Computed values

r2SCAN meta-GGA gives a Ga atom (bonded to 5 O; 3.64 Å from the defect) at an O vacancy holding one H (charge +1; as H on metal; the missing O was bonded to 1 In, 1 Ga and 1 Zn; nearest metals Ga at 1.8 Å, Zn at 2.1 Å, In at 2.4 Å, Zn at 3.0 Å and Ga at 3.5 Å) in amorphous InGaZnO4 (remark: not checked against measurements; a learned potential made the glass; includes a lasting rearrangement of the glass; without the cell's charged background, about 0.2 eV higher per unit of positive charge; with the core hole its sign may differ) an initial-state Ga 1s core-level binding energy shift relative to the Ga average in the defect-free film of 0.40 eV and a change in the atom's initial-state Ga 1s binding energy on introducing the defect of -0.07 eV.